| Crystal | Space group | System | Functional | Remark | Result | experiment |
|---|---|---|---|---|---|---|
| CoRuCuAl2 | Pmn21 | 2/2 SL | PET-OMat-S (machine-learned potential) | - | Voigt–Reuss–Hill shear modulus 79.27 GPa; Hill-averaged Young's modulus 205.2 GPa; ν (Hill average) 0.294; aggregate compressional wave velocity VP 6.103 km s⁻¹; isotropic aggregate VS 3.297 km s⁻¹; Debye temperature from elastic constants 470.3 K | - |
| TaTi | P-6m2 | 1/1 SL | EAM (force field) | - | V/N 17.7 Å³ per atom | - |
| SnAt2 | - | 2D sheet, parallel bilayer, At-on-Sn stacking | LDA | - | binding energy per unit area between the two layers 0.136 J/m^2 | - |
| Cu6InSn | P-3m1 | 2/2 SL | SevenNet-0 (machine-learned potential) | - | heat of formation 0.00 eV atom⁻¹ | - |
| MoWAl10 | P321 | 2/2 SL | BLYP | - | heat of formation -0.21 eV atom⁻¹ | - |
| MnFePtNi3 | Pmmm | 1/1 SL | PET-OMat-S (machine-learned potential) | - | heat of formation -0.06 eV atom⁻¹ | - |
| MoCrNi | Imma | - | r²SCAN-L | - | electronic DOS in a window of about ±0.4 eV centered on the Fermi energy 1.182 states/eV per atom | - |
| Ir2Co2SiGe | P4mm | 1 + 1 superlattice | r²SCAN | doubtful: the cells may be in different spin or electronic states, so their differences needn't come from the stated change | electronic DOS in a window of about ±0.4 eV centered on the Fermi energy 0.683 states/eV per atom | - |
| scheelite-type zirconium germanate | - | - | LAK | - | threshold energy for strong absorption (10 per micrometer) 4.916 eV; R(589 nm) 12.82 %; refractive index at 589 nm 2.116; imaginary part of the refractive index at 589 nm 0.000; refractive index at 193 nm 2.660; imaginary part of the refractive index at 193 nm 0.671 | - |
| CdCoNiIn | F-43m | - | OFR2 | not the ground state | heat of formation 0.09 eV atom⁻¹ | - |
| Ca2SiGeO6 | Fm-3m | 1 + 1 superlattice | HSE06 | - | heat of formation -2.58 eV atom⁻¹ | - |
| GeSeS | P-4m2 | 2 + 2 superlattice | evGW0@r²SCAN | - | median energy of optical excitations 6.886 eV | - |
| Ag2ScAlO4 | P2/c | 2/2 SL | LDA | doubtful: it includes the strain energy of another functional's geometry | heat of formation -2.35 eV atom⁻¹ | - |
| CrB-type nickel monoboride | - | - | RPA@r²SCAN | - | heat of formation -0.18 eV atom⁻¹ | formation enthalpy -46.4 kJ/mol (orthorhombic, 298 K) |
| VGe2 | I4/mmm | - | r²SCAN | - | theoretical density 7.502 g/cm^3; average nearest-neighbor distance 2.638 Å; length of lattice vector a 3.259 Å; c 8.177 Å; average bond length from V to its 10 closest atoms 2.677 Å | - |
| Nb5Pd | P4/mmm | - | r²SCAN | - | heat of formation -0.08 eV atom⁻¹ | - |
| MoFePt2 | P4/mmm | - | PBEsol | - | electronic DOS in a window of about ±0.4 eV centered on the Fermi energy 0.735 states/eV per atom; spin polarisation near the Fermi level -25.08 %; maximum local spin moment 2.904 μB; local orbital moment on the most magnetic species 0.074 μB; Voigt–Reuss–Hill shear modulus 139.7 GPa; Hill-averaged Young's modulus 355.5 GPa | - |
| Fe4InGa | P-3m1 | 2/2 SL | PBEsol+DMFT | - | long-time d-shell moment in the paramagnet (maximum over sites) 1.991 μB; instantaneous d-shell moment (maximum over sites) 2.403 μB | - |
| YBiO3 | P3m1 | 1/1 SL | r²SCAN | - | V/N 14.6 Å³ per atom | - |
| Mg2LiY | P4/mmm | 1/1 SL | r²SCAN | - | V/N 24.3 Å³ per atom | - |
| Cs2MnCdBr6 | P-6m2 | 2/2 SL | LDA+U | not the ground state | me* 0.34 mₑ | - |
| Ti4CrWGa4 | P4/m | - | BLYP | - | magnetic moment 0.24 μB per atom | - |
| Zn2InGaP2O2 | Pm | 2/2 SL | r²SCAN | - | theoretical density 5.077 g/cm^3; average nearest-neighbor distance 2.135 Å; length of lattice vector a 6.052 Å; unit-cell parameter b 3.758 Å; c 11.77 Å; interaxial angle β in the conventional cell 90.03 degrees | - |
| La2Se3 | P21/m | - | QSGW | - | threshold energy for strong absorption (10 per micrometer) 3.191 eV; R(589 nm) 24.74 %; refractive index at 589 nm 2.979; imaginary part of the refractive index at 589 nm 0.024; refractive index at 193 nm 2.435; imaginary part of the refractive index at 193 nm 2.211 | - |
| TlKS | Pnma | - | r²SCAN | - | V/N 30.5 Å³ per atom | - |
| HfNbSeSTe2 | P3m1 | 1 + 1 superlattice | HSE06 | - | calculated electronic band gap 0.00 eV | - |
| Zr6Al2BC | Fm-3m | 1/1 SL | PET-OMat-S (machine-learned potential) | - | V/N 19.1 Å³ per atom | - |
| CsCl-type RuSi | Pm-3m | - | RPA@r²SCAN | - | heat of formation -0.58 eV atom⁻¹ | RuSi (phase not stated): formation enthalpy -67 kJ/mol (298 K) |
| VPdPt4 | C2/m | - | PBEsol | - | V/N 14.5 Å³ per atom | - |
| TaNb2SiGe | Pmc21 | 4/4 SL | PET-MAD-S 1.6 (machine-learned potential) | - | V/N 16.2 Å³ per atom | - |
| VCr2 | Fd-3m | - | SevenNet-l3i5 (machine-learned potential) | - | V/N 12.4 Å³ per atom | - |
| CaMgSbI | - | sheet, two layers, parallel, I over Sb | r²SCAN+D3(BJ) | - | electron affinity χ 3.55 eV | - |